{"formula": "perovskite modification of SrTiO3", "case": "(110) film at +0.5% biaxial strain, space group Cc, pseudocubic axes a ≤ b, single domain at 0 K and fixed strain", "xc": "PBEsol", "remark": "the same calculation in r2SCAN+rVV10 missed its lab check; functionals disagree on how polar it is; seems to include a switch that may be irreversible; the cell is polar, so this may be a frozen ferroelectric's response; r2SCAN+rVV10 missed a lab check of how strain shifts anatase's soft mode; omits the quantum motion that keeps real SrTiO3 non-polar", "induced polarization along the film normal at E = 1 MV/cm (softer bias polarity) [μC/cm2]": 42.12, "out-of-plane energy storage density at 1 MV/cm (softer polarity) [J/cm³]": 5.38}
{"formula": "Ba-substituted perovskite SrTiO3 (3 Ba on Sr sites per 4 formula units)", "case": "lowest arrangement found, (001) film at -3% biaxial strain, space group P4mm, pseudocubic axes a ≤ b, single domain at 0 K and fixed strain", "xc": "r²SCAN+rVV10 with PBEsol's Born charges and ε∞", "remark": "this method missed its lab check; for one orientation of the dopants; the cell is polar, so this may be a frozen ferroelectric's response; r2SCAN+rVV10 missed a lab check of how strain shifts anatase's soft mode; omits the quantum motion that keeps real SrTiO3 non-polar", "induced polarization along the film normal at E = 1 MV/cm (softer bias polarity) [μC/cm2]": 1.82, "out-of-plane energy storage density at 1 MV/cm (softer polarity) [J/cm³]": 0.92}
{"formula": "rock-salt MgO with 4 Be for Mg in 16 formula units", "case": "one quasi-random cell, (001) film at -1% biaxial strain, space group P1, pseudocubic axes a ≤ b, single domain at 0 K and fixed strain", "xc": "r²SCAN+rVV10 with PBEsol's Born charges and ε∞", "remark": "not checked against measurements; r2SCAN+rVV10 missed a lab check of how strain shifts anatase's soft mode; r2SCAN+rVV10 misses the rise in permittivity seen in real (Be,Mg)O films", "induced polarization along the film normal at E = 1 MV/cm (softer bias polarity) [μC/cm2]": 0.86, "out-of-plane energy storage density at 1 MV/cm (softer polarity) [J/cm³]": 0.44}
{"formula": "TiO2 in the rutile structure with Al on 1 of the Ti sites and F on 1 of the O sites in 8 formula units", "case": "(101) film with in-plane lattice fixed to RuO2, most favorable arrangement found, P1 symmetry, in the ideal rutile frame, one domain, fixed-cell response at 0 K", "xc": "r²SCAN+rVV10 with PBEsol's Born charges and ε∞", "remark": "this method missed its lab check; for one orientation of the dopants; r2SCAN+rVV10 missed a lab check of how strain shifts anatase's soft mode; undoped rutile TiO2 comes out much too soft", "induced polarization along the film normal at E = 1 MV/cm (softer bias polarity) [μC/cm2]": 8.14, "out-of-plane energy storage density at 1 MV/cm (softer polarity) [J/cm³]": 4.04}
{"formula": "Ba-substituted perovskite SrTiO3 (1 Ba on Sr sites per 4 formula units)", "case": "(001) film clamped to the lattice of SrRuO3, space group Pm, pseudocubic axes a ≤ b, single domain at 0 K and fixed strain", "xc": "LDA", "remark": "the same calculation in r2SCAN+rVV10 missed its lab check; for one orientation of the dopants; seems to include a switch that may be irreversible; the cell is polar, so this may be a frozen ferroelectric's response; its symmetry isn't settled; r2SCAN+rVV10 missed a lab check of how strain shifts anatase's soft mode; omits the quantum motion that keeps real SrTiO3 non-polar", "induced polarization along the film normal at E = 1 MV/cm (softer bias polarity) [μC/cm2]": 39.13, "out-of-plane energy storage density at 1 MV/cm (softer polarity) [J/cm³]": 3.58}
{"formula": "perovskite modification of PbTiO3", "case": "(001) thin film, -3% in-plane biaxial strain, P4mm, pseudocubic setting with a ≤ b, single domain, clamped cell, 0 K", "xc": "r²SCAN+rVV10 with PBEsol's Born charges and ε∞", "remark": "this method missed its lab check; functionals give different forms of the perovskite cell; the cell is polar, so this may be a frozen ferroelectric's response; r2SCAN+rVV10 missed a lab check of how strain shifts anatase's soft mode", "induced polarization along the film normal at E = 1 MV/cm (softer bias polarity) [μC/cm2]": 1.92, "out-of-plane energy storage density at 1 MV/cm (softer polarity) [J/cm³]": 0.94}
{"formula": "Zr-substituted perovskite SrTiO3 (1 Zr on Ti sites per 4 formula units)", "case": "(001) film, -3% biaxial strain, space group P4, pseudocubic axes with a ≤ b, single domain, T = 0 K, constant strain", "xc": "LDA", "remark": "the same calculation in r2SCAN+rVV10 missed its lab check; for one orientation of the dopants; the cell is polar, so this may be a frozen ferroelectric's response; r2SCAN+rVV10 missed a lab check of how strain shifts anatase's soft mode; omits the quantum motion that keeps real SrTiO3 non-polar", "induced polarization along the film normal at E = 1 MV/cm (softer bias polarity) [μC/cm2]": 3.57, "out-of-plane energy storage density at 1 MV/cm (softer polarity) [J/cm³]": 1.80}
{"formula": "TiO2 in the rutile structure with Al on 1 of the Ti sites and F on 1 of the O sites in 8 formula units", "case": "(101) film with in-plane lattice fixed to SnO2, most favorable arrangement found, P1 symmetry, in the ideal rutile frame, one domain, fixed-cell response at 0 K", "xc": "LDA", "remark": "the same calculation in r2SCAN+rVV10 missed its lab check; for one orientation of the dopants; the cell is polar, so this may be a frozen ferroelectric's response; r2SCAN+rVV10 missed a lab check of how strain shifts anatase's soft mode; undoped rutile TiO2 comes out much too soft", "induced polarization along the film normal at E = 1 MV/cm (softer bias polarity) [μC/cm2]": 8.23, "out-of-plane energy storage density at 1 MV/cm (softer polarity) [J/cm³]": 4.19}
{"formula": "Ba-substituted perovskite SrTiO3 (4 Ba on Sr sites per 8 formula units)", "case": "one quasi-random cell, (001) film clamped to the lattice of SrVO3, space group P42mc, pseudocubic axes a ≤ b, single domain at 0 K and fixed strain", "xc": "r²SCAN+rVV10 with PBEsol's Born charges and ε∞", "remark": "this method missed its lab check; for one orientation of the dopants; the cell is polar, so this may be a frozen ferroelectric's response; r2SCAN+rVV10 missed a lab check of how strain shifts anatase's soft mode; omits the quantum motion that keeps real SrTiO3 non-polar", "induced polarization along the film normal at E = 1 MV/cm (softer bias polarity) [μC/cm2]": 1.79, "out-of-plane energy storage density at 1 MV/cm (softer polarity) [J/cm³]": 0.90}
{"formula": "anatase cell of 8 TiO2 units with 1 of its titanium atoms replaced by hafnium", "case": "(101) film at -2% biaxial strain, space group Cm, the ideal anatase cell's axes, single domain at 0 K and fixed strain", "xc": "LDA", "remark": "the same calculation in r2SCAN+rVV10 missed its lab check; r2SCAN+rVV10 missed a lab check of how strain shifts anatase's soft mode", "induced polarization along the film normal at E = 1 MV/cm (softer bias polarity) [μC/cm2]": 5.68, "out-of-plane energy storage density at 1 MV/cm (softer polarity) [J/cm³]": 2.88}
{"formula": "Al-substituted rutile TiO2 (16-f.u. supercell, 2 Al_Ti, 1 oxygen vacancy)", "case": "(101) film with in-plane lattice fixed to MoO2, most favorable arrangement found, P1 symmetry, in the ideal rutile frame, one domain, fixed-cell response at 0 K", "xc": "LDA", "remark": "the same calculation in r2SCAN+rVV10 missed its lab check; the rutile cell can't hold a distortion that may lower it; for one orientation of the dopants; seems to include a switch that may be irreversible; the cell is polar, so this may be a frozen ferroelectric's response; r2SCAN+rVV10 missed a lab check of how strain shifts anatase's soft mode; undoped rutile TiO2 comes out much too soft", "induced polarization along the film normal at E = 1 MV/cm (softer bias polarity) [μC/cm2]": 19.77, "out-of-plane energy storage density at 1 MV/cm (softer polarity) [J/cm³]": 8.11}
{"formula": "Al-substituted rutile TiO2 (8-f.u. supercell, 2 Al_Ti, 1 oxygen vacancy)", "case": "lowest arrangement found, (110) film strained 50% of the way to the lattice of IrO2, space group Cm, the ideal rutile cell's axes a ≤ b, single domain at 0 K and fixed strain", "xc": "r²SCAN+rVV10 with PBEsol's Born charges and ε∞", "remark": "this method missed its lab check; r2SCAN+rVV10 missed a lab check of how strain shifts anatase's soft mode; undoped rutile TiO2 comes out much too soft", "induced polarization along the film normal at E = 1 MV/cm (softer bias polarity) [μC/cm2]": 3.01, "out-of-plane energy storage density at 1 MV/cm (softer polarity) [J/cm³]": 1.55}
{"formula": "rutile-structured TiO2 with Ti-site co-substitution of 1 Al and 1 Ta per 8-f.u. supercell", "case": "energetically most favorable arrangement found, (110) epilayer strained to match RuO2, Cm space group, axes of the rutile parent cell with a ≤ b, single-domain fixed-cell response at 0 K", "xc": "PBEsol", "remark": "the same calculation in r2SCAN+rVV10 missed its lab check; for one orientation of the dopants; the field probably drives it into or near another form; the cell is polar, so this may be a frozen ferroelectric's response; r2SCAN+rVV10 missed a lab check of how strain shifts anatase's soft mode; undoped rutile TiO2 comes out much too soft", "induced polarization along the film normal at E = 1 MV/cm (softer bias polarity) [μC/cm2]": 26.29, "out-of-plane energy storage density at 1 MV/cm (softer polarity) [J/cm³]": 13.03}
{"formula": "TiO2 in the rutile structure", "case": "(101) film strained 25% of the way to the lattice of MoO2, space group P1, the ideal rutile cell's axes, single domain at 0 K and fixed strain", "xc": "r²SCAN+rVV10 with PBEsol's Born charges and ε∞", "remark": "this method missed its lab check; its symmetry isn't settled; r2SCAN+rVV10 missed a lab check of how strain shifts anatase's soft mode; undoped rutile TiO2 comes out much too soft", "induced polarization along the film normal at E = 1 MV/cm (softer bias polarity) [μC/cm2]": 27.38, "out-of-plane energy storage density at 1 MV/cm (softer polarity) [J/cm³]": 11.54}
{"formula": "rutile TiO2 with 1 Zr for Ti in 8 formula units", "case": "(101) film clamped to the lattice of MoO2, space group P1, the ideal rutile cell's axes, single domain at 0 K and fixed strain", "xc": "PBEsol", "remark": "the same calculation in r2SCAN+rVV10 missed its lab check; for one orientation of the dopants; the cell is polar, so this may be a frozen ferroelectric's response; r2SCAN+rVV10 missed a lab check of how strain shifts anatase's soft mode; undoped rutile TiO2 comes out much too soft", "induced polarization along the film normal at E = 1 MV/cm (softer bias polarity) [μC/cm2]": 14.03, "out-of-plane energy storage density at 1 MV/cm (softer polarity) [J/cm³]": 6.91}
{"formula": "rutile TiO2 with 2 Sc for Ti and 1 O vacancy in 8 formula units", "case": "lowest arrangement found, (110) film clamped to the lattice of SnO2, space group Cm, the ideal rutile cell's axes a ≤ b, single domain at 0 K and fixed strain", "xc": "LDA", "remark": "the same calculation in r2SCAN+rVV10 missed its lab check; for one orientation of the dopants; r2SCAN+rVV10 missed a lab check of how strain shifts anatase's soft mode; undoped rutile TiO2 comes out much too soft", "induced polarization along the film normal at E = 1 MV/cm (softer bias polarity) [μC/cm2]": 2.46, "out-of-plane energy storage density at 1 MV/cm (softer polarity) [J/cm³]": 1.25}